Simulation summary

[DFT (r2SCAN)] intermetallic Ba2RhAuGa (P4/nmm, tetragonal): mean Bader basin volume (Ba) = 31.7 Å³, mean Bader basin volume (Rh) = 22.1 Å³, mean Bader basin volume (Au) = 43.5 Å³, mean Bader basin volume (Ga) = 27.3 Å³
[DFT (r2SCAN)] intermetallic Ca4CuAu3 (Pmm2, orthorhombic): mean Bader basin volume (Ca) = 15.1 Å³, mean Bader basin volume (Cu) = 29.6 Å³, mean Bader basin volume (Au) = 36.4 Å³
[DFT (r2SCAN)] chromium iron germanide (Cr2FeGe) (Ama2, orthorhombic): mean Bader basin volume (Cr) = 11.7 Å³, mean Bader basin volume (Fe) = 12.4 Å³, mean Bader basin volume (Ge) = 17.2 Å³
[DFT (r2SCAN)] rubidium protactinium titanium oxide (RbPaTiO5) (C2/c, monoclinic): mean Bader basin volume (Rb) = 25.1 Å³, mean Bader basin volume (Pa) = 16.1 Å³, mean Bader basin volume (Ti) = 8.7 Å³, mean Bader basin volume (O) = 17.8 Å³
[r2SCAN+rVV10] H14SiC4N2F6 (P-1): mean Bader basin volume (N) = 11.3 Å³, mean Bader basin volume (H) = 4.7 Å³, mean Bader basin volume (Si) = 2.3 Å³, mean Bader basin volume (C) = 8.0 Å³, mean Bader basin volume (F) = 14.4 Å³
[DFT (r2SCAN)] NiRh4Pd (P4/mmm): mean Bader basin volume (Ni) = 10.7 Å³, mean Bader basin volume (Rh) = 14.0 Å³, mean Bader basin volume (Pd) = 14.3 Å³
[DFT (r2SCAN)] intermetallic Y3PdIn2Al3 (P-62m, hexagonal): mean Bader basin volume (Y) = 16.8 Å³, mean Bader basin volume (Pd) = 30.1 Å³, mean Bader basin volume (In) = 32.9 Å³, mean Bader basin volume (Al) = 17.0 Å³
[r2SCAN+U] AgNiO8S2 (P-1, triclinic): mean Bader basin volume (Ag) = 19.5 Å³, mean Bader basin volume (Ni) = 8.8 Å³, mean Bader basin volume (S) = 3.5 Å³, mean Bader basin volume (O) = 14.3 Å³
[DFT (r2SCAN)] intermetallic SrAu2In (P63/mmc, hexagonal): mean Bader basin volume (Sr) = 19.1 Å³, mean Bader basin volume (Au) = 28.3 Å³, mean Bader basin volume (In) = 23.5 Å³
[DFT (r2SCAN)] intermetallic Mg15Zn (P-6m2, hexagonal): mean Bader basin volume (Mg) = 14.4 Å³, mean Bader basin volume (Zn) = 42.1 Å³
[DFT (r2SCAN)] La4N2P (Cmcm, orthorhombic): mean Bader basin volume (La) = 23.4 Å³, mean Bader basin volume (P) = 30.1 Å³, mean Bader basin volume (N) = 16.6 Å³
[DFT (r2SCAN)] GeHf4N2P (P-6m2, hexagonal): mean Bader basin volume (Hf) = 12.8 Å³, mean Bader basin volume (Ge) = 23.1 Å³, mean Bader basin volume (P) = 20.3 Å³, mean Bader basin volume (N) = 12.4 Å³
[DFT (r2SCAN)] Ca2GeMg2Si (P4mm, tetragonal): mean Bader basin volume (Ca) = 15.8 Å³, mean Bader basin volume (Mg) = 7.0 Å³, mean Bader basin volume (Ge) = 47.4 Å³, mean Bader basin volume (Si) = 47.6 Å³
[DFT (r2SCAN)] magnesium rhodium selenide (MgRh2Se4) (Fd-3m, cubic): mean Bader basin volume (Mg) = 7.2 Å³, mean Bader basin volume (Rh) = 15.7 Å³, mean Bader basin volume (Se) = 27.8 Å³
[DFT (r2SCAN)] intermetallic TiCoBeGa (F-43m, cubic): mean Bader basin volume (Ti) = 9.8 Å³, mean Bader basin volume (Co) = 15.3 Å³, mean Bader basin volume (Be) = 5.0 Å³, mean Bader basin volume (Ga) = 16.8 Å³
[DFT (r2SCAN)] intermetallic Ti6CrFe5 (Immm, orthorhombic): mean Bader basin volume (Ti) = 10.3 Å³, mean Bader basin volume (Cr) = 15.8 Å³, mean Bader basin volume (Fe) = 17.2 Å³
[DFT (r2SCAN)] intermetallic Sc3Pd2CuAl3 (P-62m, hexagonal): mean Bader basin volume (Sc) = 11.1 Å³, mean Bader basin volume (Pd) = 27.0 Å³, mean Bader basin volume (Cu) = 25.0 Å³, mean Bader basin volume (Al) = 13.9 Å³
[DFT (r2SCAN)] intermetallic LaPd2Au10 (Fmmm, orthorhombic): mean Bader basin volume (La) = 20.9 Å³, mean Bader basin volume (Pd) = 15.6 Å³, mean Bader basin volume (Au) = 19.3 Å³
[DFT (r2SCAN)] intermetallic CuAuAl (C2/m, monoclinic): mean Bader basin volume (Cu) = 12.7 Å³, mean Bader basin volume (Au) = 26.8 Å³, mean Bader basin volume (Al) = 7.3 Å³
[DFT (r2SCAN)] Ti3PdPt2 (Cmmm): mean Bader basin volume (Ti) = 10.1 Å³, mean Bader basin volume (Pd) = 18.8 Å³, mean Bader basin volume (Pt) = 21.6 Å³
[DFT (r2SCAN)] Ba2CuO6Sb (I4/mmm, tetragonal): mean Bader basin volume (Ba) = 21.4 Å³, mean Bader basin volume (Cu) = 8.6 Å³, mean Bader basin volume (Sb) = 8.9 Å³, mean Bader basin volume (O) = 12.6 Å³
[DFT (r2SCAN)] RaNb2F11 (Ibam): mean Bader basin volume (Ra) = 28.7 Å³, mean Bader basin volume (Nb) = 9.4 Å³, mean Bader basin volume (F) = 15.0 Å³
[DFT (r2SCAN)] AuBiOSe (P21, monoclinic): mean Bader basin volume (Bi) = 19.9 Å³, mean Bader basin volume (Au) = 28.5 Å³, mean Bader basin volume (O) = 13.6 Å³, mean Bader basin volume (Se) = 28.3 Å³
[r2SCAN+rVV10] manganese zirconium telluride (MnZrTe4) (P2/m, monoclinic): mean Bader basin volume (Mn) = 12.7 Å³, mean Bader basin volume (Zr) = 14.8 Å³, mean Bader basin volume (Te) = 36.6 Å³